Calculated properties

1. Sr2BN2I (P21/m): r²SCAN + spin-orbit coupling spin splitting of the valence band 0.00 meV, valence-band spin-splitting constant 0.00 eV Å, conduction-band spin splitting 0.00 meV, spin-splitting strength α in the conduction band 0.00 eV Å
2. AgC3O4N (Pbca, No. 61): r²SCAN + spin-orbit coupling spin splitting of the valence band 0.00 meV, valence-band spin-splitting constant 0.00 eV Å, conduction-band spin splitting 0.00 meV, spin-splitting strength α in the conduction band 0.00 eV Å
3. AgLiSe (Pmn2_1, No. 31): r²SCAN + spin-orbit coupling spin splitting of the valence band 0.00 meV, valence-band spin-splitting constant 0.16 eV Å, conduction-band spin splitting 0.00 meV, spin-splitting strength α in the conduction band 0.05 eV Å
4. PbN2Cl2 (C2/m): r²SCAN + spin-orbit coupling spin splitting of the valence band 0.00 meV, valence-band spin-splitting constant 0.00 eV Å, conduction-band spin splitting 0.00 meV, spin-splitting strength α in the conduction band 0.00 eV Å
5. MgBa2O2Cl2 (I4/mmm, No. 139): r²SCAN + spin-orbit coupling spin splitting of the valence band 0.00 meV, valence-band spin-splitting constant 0.00 eV Å, conduction-band spin splitting 0.00 meV, spin-splitting strength α in the conduction band 0.00 eV Å
6. Hg2Mo2TeO9 (P21/c): r²SCAN + spin-orbit coupling spin splitting of the valence band 0.00 meV, valence-band spin-splitting constant 0.00 eV Å, conduction-band spin splitting 0.00 meV, spin-splitting strength α in the conduction band 0.00 eV Å
7. CaAgK2Br5 (Cmc2_1, No. 36): r²SCAN + spin-orbit coupling spin splitting of the valence band 6 meV, valence-band spin-splitting constant 0.16 eV Å, conduction-band spin splitting 0.00 meV
8. WSnCaO6 (P-31c, No. 163): r²SCAN + spin-orbit coupling spin splitting of the valence band 0.00 meV, valence-band spin-splitting constant 0.00 eV Å, conduction-band spin splitting 0.00 meV, spin-splitting strength α in the conduction band 0.00 eV Å
9. Cu2Ba2TeSeF2 (P4mm, No. 99): r²SCAN + spin-orbit coupling spin splitting of the valence band 0.00 meV, valence-band spin-splitting constant 0.05 eV Å, conduction-band spin splitting 0.00 meV
10. C22H46N6S2 (P-1, No. 2): r²SCAN + spin-orbit coupling spin splitting of the valence band 0.00 meV, valence-band spin-splitting constant 0.00 eV Å, conduction-band spin splitting 0.00 meV, spin-splitting strength α in the conduction band 0.00 eV Å
11. HgMg2S3 (Fdd2, No. 43): r²SCAN + spin-orbit coupling spin splitting of the valence band 0.00 meV, conduction-band spin splitting 0.00 meV
12. AuO(OH) (P-1): r²SCAN + spin-orbit coupling spin splitting of the valence band 0.00 meV, valence-band spin-splitting constant 0.00 eV Å, conduction-band spin splitting 0.00 meV, spin-splitting strength α in the conduction band 0.00 eV Å
13. Ba5O4(OH)2 (P-3m1): r²SCAN + spin-orbit coupling spin splitting of the valence band 0.00 meV, valence-band spin-splitting constant 0.00 eV Å, conduction-band spin splitting 0.00 meV, spin-splitting strength α in the conduction band 0.00 eV Å
14. thallium zinc phosphate (TlZnPO4) (P2_1, No. 4): r²SCAN + spin-orbit coupling spin splitting of the valence band 3 meV, conduction-band spin splitting 21 meV
15. YCs3F6 (I4/mmm, No. 139): r²SCAN + spin-orbit coupling spin splitting of the valence band 0.00 meV, valence-band spin-splitting constant 0.00 eV Å, conduction-band spin splitting 0.00 meV, spin-splitting strength α in the conduction band 0.00 eV Å
16. LiTiF5 (C2/c): r²SCAN + spin-orbit coupling spin splitting of the valence band 0.00 meV, valence-band spin-splitting constant 0.00 eV Å, conduction-band spin splitting 0.00 meV, spin-splitting strength α in the conduction band 0.00 eV Å
17. C16H12Br2F2S2 (P-1, No. 2): r²SCAN + spin-orbit coupling spin splitting of the valence band 0.00 meV, valence-band spin-splitting constant 0.00 eV Å, conduction-band spin splitting 0.00 meV, spin-splitting strength α in the conduction band 0.00 eV Å
18. La2PdO4 (Cmce): r²SCAN + spin-orbit coupling spin splitting of the valence band 0.00 meV, valence-band spin-splitting constant 0.00 eV Å, conduction-band spin splitting 0.00 meV, spin-splitting strength α in the conduction band 0.00 eV Å
19. Y2SiI2 (P-3m1, No. 164): r²SCAN + spin-orbit coupling spin splitting of the valence band 0.00 meV, valence-band spin-splitting constant 0.00 eV Å, conduction-band spin splitting 0.00 meV, spin-splitting strength α in the conduction band 0.00 eV Å
20. PbCs2IBrCl2 (I4mm, No. 107): r²SCAN + spin-orbit coupling spin splitting of the valence band 0.00 meV, valence-band spin-splitting constant 0.20 eV Å, conduction-band spin splitting 0.00 meV, spin-splitting strength α in the conduction band 0.13 eV Å
21. Ba7H12Cl2 (P-6, No. 174): r²SCAN + spin-orbit coupling spin splitting of the valence band 0.00 meV, conduction-band spin splitting 0.00 meV
22. C16H12N2O8Zn (Fdd2, No. 43): r²SCAN + spin-orbit coupling spin splitting of the valence band 1 meV, conduction-band spin splitting 0.00 meV
23. Li3Ba2TaN4 (C2/c): r²SCAN + spin-orbit coupling spin splitting of the valence band 0.00 meV, valence-band spin-splitting constant 0.00 eV Å, conduction-band spin splitting 0.00 meV, spin-splitting strength α in the conduction band 0.00 eV Å
24. NaCa2Al4(CO3)4(OH)8Cl (P4/nmm, No. 129): r²SCAN + spin-orbit coupling spin splitting of the valence band 0.00 meV, valence-band spin-splitting constant 0.00 eV Å, conduction-band spin splitting 0.00 meV, spin-splitting strength α in the conduction band 0.00 eV Å